At the B2GP-PLYP-D3(BJ)//ωB97X-D3(BJ) level, the reaction MgF2(g) → MgF(g) + F(g) (remark: not checked against measurements) shows a D_0 of 5.92 eV.
According to B2GP-PLYP-D3(BJ)//ωB97X-D3(BJ), the reaction InHF2(g) → InF2(g) + H(g) (remark: not checked against measurements) has a D_0 of 2.82 eV.
At the ωB97M-V//ωB97X-D3(BJ) level, the gas-phase dissociation Nb(NtBu)(OH) → Nb(NtBu) + OH (remark: not checked against measurements; a ground state's spin is unsure) shows a D_0 of 4.88 eV.
According to B2GP-PLYP-D3(BJ)//ωB97X-D3(BJ), the reaction ZrBr4(g) → ZrBr3(g) + Br(g) (remark: not checked against measurements) has a D_0 of 4.33 eV.
According to PBE0-D3(BJ)//ωB97X-D3(BJ), the gas-phase dissociation Pt(CO)2(NCMe) → Pt(CO)2 + MeCN (NCMe: acetonitrile) (remark: not checked against measurements) has a D_0 of 0.45 eV.
At the r2SCAN-D4//ωB97X-D3(BJ) level, the gas-phase dissociation GaMe(SMe) → Ga(SMe) + CH3 (remark: not checked against measurements) shows a D_0 of 1.21 eV.
According to PBE0-D3(BJ)//ωB97X-D3(BJ), the gas-phase dissociation BHMe → BH + CH3 (remark: not checked against measurements) has a D_0 of 3.89 eV.
At the PBE0-D3(BJ)//ωB97X-D3(BJ) level, the gas-phase dissociation ZrF4(OH2) → ZrF3(OH2) + F (remark: not checked against measurements) shows a D_0 of 6.58 eV.
According to r2SCAN-D4//ωB97X-D3(BJ), the gas-phase dissociation GeMe3(NCO) → GeMe3 + NCO (remark: not checked against measurements) has a D_0 of 4.37 eV.
According to ωB97M-V//ωB97X-D3(BJ), the gas-phase dissociation Zn(MeCp) → Zn + MeCp (remark: not checked against measurements) has a D_0 of 0.53 eV.
At the r2SCAN-D4//ωB97X-D3(BJ) level, cleavage of the IrCl(CO)–CO bond in gas-phase IrCl(CO)2 (remark: not checked against measurements; includes a large, rough spin-orbit shift) shows a D_0 of 2.92 eV.
According to PBE0-D3(BJ)//ωB97X-D3(BJ), the gas-phase dissociation Ir(Me-amd)(C2H4) → Ir(Me-amd) + C2H4 (Me-amd: N,N'-dimethylacetamidinato) (remark: not checked against measurements) has a D_0 of 2.72 eV.
At the PBE0-D3(BJ)//ωB97X-D3(BJ) level, the gas-phase dissociation Ta(NEtMe)3 → Ta(NEtMe)2 + NEtMe (remark: not checked against measurements) shows a D_0 of 3.53 eV.
At the PBE0-D3(BJ)//ωB97X-D3(BJ) level, cleavage of the Re(OH)2–OH bond in gas-phase Re(OH)3 (remark: not checked against measurements; includes a large, rough spin-orbit shift; a ground state's spin is unsure) shows a D_0 of 4.11 eV.
At the CCSD(T)//ωB97X-D3(BJ) level, the gas-phase dissociation InMeI → InMe + I (remark: not checked against measurements) shows a D_0 of 1.55 eV.
At the PBE0-D3(BJ)//ωB97X-D3(BJ) level, the gas-phase dissociation Ti(NH3) → Ti + NH3 (remark: not checked against measurements; a ground state's spin is unsure) shows a D_0 of 0.79 eV.
At the CCSD(T)//ωB97X-D3(BJ) level, the reaction PdOBr(g) → PdBr(g) + O(g) (remark: not checked against measurements) shows a D_0 of 2.52 eV.
According to PBE0-D3(BJ)//ωB97X-D3(BJ), the reaction WCl5(NCO)(g) → WCl4(NCO)(g) + Cl(g) (remark: not checked against measurements) has a D_0 of 2.29 eV.
At the B2GP-PLYP-D3(BJ)//ωB97X-D3(BJ) level, the gas-phase dissociation SiMe2(OH)2 → SiMe(OH)2 + CH3 (remark: not checked against measurements) shows a D_0 of 3.96 eV.
At the PBE0-D3(BJ)//ωB97X-D3(BJ) level, the gas-phase dissociation Zn(OH)(acac) → Zn(OH) + acac (acac: acetylacetonato) (remark: not checked against measurements) shows a D_0 of 3.99 eV.
At the CCSD(T)//ωB97X-D3(BJ) level, the gas-phase dissociation GeH(OMe)2 → Ge(OMe)2 + H (remark: not checked against measurements) shows a D_0 of 1.06 eV.
At the r2SCAN-D4//ωB97X-D3(BJ) level, the gas-phase dissociation ZnCl2(OMe2) → ZnCl2 + Me2O (remark: not checked against measurements) shows a D_0 of 0.73 eV.
At the B2GP-PLYP-D3(BJ)//ωB97X-D3(BJ) level, the gas-phase dissociation C6H5Cl → C6H4Cl (SMILES Clc1[c]cccc1) + H (parent molecule: chlorobenzene) (remark: not checked against measurements) shows a D_0 of 4.86 eV.
According to B2GP-PLYP-D3(BJ)//ωB97X-D3(BJ), cleavage of the ZrCl4–C2H4 bond in gas-phase ZrCl4(C2H4) (remark: not checked against measurements) has a D_0 of 0.24 eV.
According to B2GP-PLYP-D3(BJ)//ωB97X-D3(BJ), the reaction CrO2Cl(NH2)(g) → CrOCl(NH2)(g) + O(g) (remark: not checked against measurements; the double hybrid and the other functionals disagree; spin-contaminated) has a D_0 of 6.16 eV.
According to r2SCAN-D4//ωB97X-D3(BJ), cleavage of the VO(NH2)–NH2 bond in gas-phase VO(NH2)2 (remark: not checked against measurements) has a D_0 of 4.29 eV.
At the r2SCAN-D4//ωB97X-D3(BJ) level, the gas-phase dissociation GaMe2(StBu) → GaMe(StBu) + CH3 (remark: not checked against measurements) shows a D_0 of 2.87 eV.
At the r2SCAN-D4//ωB97X-D3(BJ) level, the gas-phase dissociation Si2Cl6 → SiCl3 + SiCl3 (remark: not checked against measurements) shows a D_0 of 3.00 eV.
At the B2GP-PLYP-D3(BJ)//ωB97X-D3(BJ) level, the reaction InH2Br(g) → InHBr(g) + H(g) (remark: not checked against measurements) shows a D_0 of 2.79 eV.
According to B2GP-PLYP-D3(BJ)//ωB97X-D3(BJ), the gas-phase dissociation Si2H5(NiPr2) → SiH3SiH2N(CH(CH3)2)CHCH3 + CH3 (parent molecule: (diisopropylamino)disilane) (remark: not checked against measurements) has a D_0 of 3.29 eV.
According to r2SCAN-D4//ωB97X-D3(BJ), cleavage of the PtBr2–CO bond in gas-phase PtBr2(CO) (remark: not checked against measurements) has a D_0 of 1.81 eV.
According to B2GP-PLYP-D3(BJ)//ωB97X-D3(BJ), the gas-phase dissociation GaCl2(SMe) → GaCl2 + SMe (remark: not checked against measurements) has a D_0 of 3.28 eV.